Calculated properties

PBE gives MnFeC2O6 (R-3, #148) a largest local spin magnetic moment μ_spin of 4.194 μB.